DFT results

Formula, Space group, System, Method, Remark, Result
Ca2SnBiO6 (calcium tin bismuth oxide), R3, -, r2SCAN+SOC, -, density of states within about 0.4 eV of the Fermi level 0.207 states/eV per atom
ordered Hg0.75Cd0.25S0.5Te0.5, Cm, -, r2SCAN meta-GGA, -, density of states within about 0.4 eV of the Fermi level 0.078 states/eV per atom
TiW2NbSe8 (titanium tungsten niobium selenide), P-6m2, "neutral niobium-on-tungsten antisite, 36-atom supercell, referenced to the pure elements", DFT-LDA, doubtful: it includes the strain energy of another functional's geometry, formation energy -0.95 eV
TiSiC2, P-4m2, "phosphorus replacing carbon, 12.5% P-doped", r2SCAN meta-GGA, -, net spin moment of the cell 0.984 μB; largest spin moment on one atom 0.144 μB